{"compound": "gas-phase dissociative ionization e⁻ + AlMeI2 → AlI2 + CH3⁺ + 2 e⁻", "method": "PBE0-D3(BJ)//ωB97X-D3(BJ)", "remark": "not checked against measurements", "0 K thermochemical threshold energy [eV]": 13.26}
{"compound": "gas-phase ion-pair formation e⁻ + Ti(OtBu)2 → Ti(OtBu)⁺ (rearranged) + OtBu⁻ + e⁻", "method": "PBE0-D3(BJ)//ωB97X-D3(BJ)", "remark": "not checked against measurements", "0 K thermochemical threshold energy [eV]": 9.28}
{"compound": "gas-phase dipolar dissociation e⁻ + Co(SiCl3)(CO)3 → Co(SiCl3)(CO)2⁻ + CO⁺ + e⁻", "method": "ωB97M-V//ωB97X-D3(BJ)", "remark": "not checked against measurements; the double hybrid and the other functionals disagree", "0 K thermochemical threshold energy [eV]": 12.74}
{"compound": "C2H + H⁺ + 2e⁻ channel in the electron ionization of gas-phase C2H2", "system": "parent molecule: acetylene", "method": "r2SCAN-D4//ωB97X-D3(BJ)", "0 K thermochemical threshold energy [eV]": 19.16}
{"compound": "the gas-phase dissociative electron attachment e⁻ + Ru(chd)(CO)3 → Ru(chd)(CO)2⁻ + CO", "system": "chd: 1,3-cyclohexadiene", "method": "ωB97M-V//ωB97X-D3(BJ)", "remark": "not checked against measurements", "0 K thermochemical threshold energy [eV]": 0.49}
{"compound": "reaction La(OH)2(g) + e⁻ → La(OH)(g) + OH⁺(g) + 2e⁻", "method": "B2GP-PLYP-D3(BJ)//ωB97X-D3(BJ)", "remark": "not checked against measurements", "0 K thermochemical threshold energy [eV]": 18.10}
{"compound": "gas-phase dissociative ionization e⁻ + Ge(vinyl)2 → Ge(vinyl) + C2H3⁺ + 2 e⁻", "method": "CCSD(T)//ωB97X-D3(BJ)", "remark": "not checked against measurements", "0 K thermochemical threshold energy [eV]": 11.87}
{"compound": "dissociative electron attachment to gas-phase C2F3Cl forming CF2⁻ and CFCl", "system": "parent molecule: chlorotrifluoroethylene", "method": "ωB97M-V//ωB97X-D3(BJ)", "remark": "not checked against measurements", "0 K thermochemical threshold energy [eV]": 3.28}
{"compound": "gas-phase dissociative ionization e⁻ + Fe(chd)(CO)2 → Fe(chd)(CO)⁺ + CO + 2 e⁻", "system": "chd: 1,3-cyclohexadiene", "method": "B2GP-PLYP-D3(BJ)//ωB97X-D3(BJ)", "remark": "not checked against measurements; a ground state's spin is unsure", "0 K thermochemical threshold energy [eV]": 8.32}
{"compound": "the gas-phase dissociative electron attachment e⁻ + CH2ClI → CH2I + Cl⁻", "method": "B2GP-PLYP-D3(BJ)//ωB97X-D3(BJ)", "remark": "not checked against measurements", "0 K thermochemical threshold energy [eV]": -0.23}
{"compound": "electron-induced ion-pair dissociation of gaseous C2Cl4 into CCl2⁺ and CCl2⁻", "system": "parent molecule: tetrachloroethylene", "method": "PBE0-D3(BJ)//ωB97X-D3(BJ)", "remark": "not checked against measurements", "0 K thermochemical threshold energy [eV]": 12.39}
{"compound": "the gas-phase dissociative electron attachment e⁻ + MoCp2(OMe)2 → MoCp2(OMe) + OCH3⁻", "method": "ωB97M-V//ωB97X-D3(BJ)", "remark": "not checked against measurements", "0 K thermochemical threshold energy [eV]": 0.80}